Calculated properties

DFT-PBE run on Ba1 Hf1 O6 Sr1 Zr1 in Pmmm finished: lowest Γ-point phonon frequency excluding acoustic modes (imaginary reported as negative) = -91.56 cm-1, average ε∞ = 4.616, static refractive index n(0) averaged over directions = 2.148
DFT-PBE run on Zr3Co8Al in R3m, -3.6% uniaxial strain along [0001] finished: atomic volume = 13.2 Å3/atom
Stillinger-Weber (force field) run on CdHgSeTe in Pmm2 finished: relative total energy (I-4m2 phase taken as zero) = -6.56 meV/atom
LAK run on Ag1 Au1 Pd4 Sn4 in Pm, under +1.5% shear between [100] and [010] finished: D(E) averaged from about 0.2 eV below to about 0.2 eV above EF = 0.303 states/eV per atom
DFT-PBEsol run on cesium strontium trifluoride in R-3c (remark: doubtful) finished: atomic volume = 21.0 Å3/atom
DFT-r2SCAN run on ordered In0.75Al0.25Sb in Cm, Cm configuration, 38% heteroatomic pairs finished: atomic volume = 33.7 Å3/atom
DFT-PBE run on chromium(III) nitride in I4/mmm, (001) in-plane biaxial strain of +1.2% (remark: doubtful) finished: D(E) averaged from about 0.4 eV below to about 0.4 eV above EF = 0.479 states/eV per atom
PET-OMat-S (machine-learned potential) run on Hf1 N3 Nb1 Ta1 in Imm2, under an applied pressure of 8 GPa finished: atomic volume = 10.9 Å3/atom
DFT-PBE run on Sn2HfTiO6 in Pmm2 finished: lowest Γ-point phonon frequency excluding acoustic modes (imaginary reported as negative) = -53.06 cm-1, average ε∞ = 6.378
r2SCAN+rVV10 run on indium gallium zinc oxide in R3m finished: atomic volume = 11.6 Å3/atom
DFT-r2SCAN run on A15 V3Ge in Pm-3n, -4.5% biaxial strain in the (001) plane finished: density = 7.412 g cm⁻³, ⟨dNN⟩ = 2.333 Å, shortest bond length from Ge to its first coordination sphere = 2.555 Å, longest Ge bond length in the first coordination shell = 2.691 Å, strain component in the direction normal to (001) = 4.032 %
MACE-MPA-0 (machine-learned potential) run on Cl2 N2 Nb1 Sc1 in P-6m2 finished: lowest Γ-point phonon frequency excluding acoustic modes (imaginary reported as negative) = 24.62 cm-1
SevenNet-l3i5 (machine-learned potential) run on Ba2InNbO6 in P4/mmm, +3% biaxial strain in the (001) plane, other dimensions held finished: lowest Γ-point phonon frequency excluding acoustic modes (imaginary reported as negative) = -313.0 cm-1
DFT (LDA) run on Bi3SbTe6 in R3m, -1% biaxial strain in the (0001) plane finished: energy difference ΔE with respect to the unstrained lattice = 1.406 meV/atom, mean in-plane stress (negative in compression) = -0.720 GPa
rSCAN run on Mo1 N3 W2 in P-6m2 finished: computed Eg = 0.00 eV
PBEsol+D3(BJ) run on As3 N5 in Imm2, (100) in-plane biaxial strain of +2.4% finished: me* = 0.29 m_0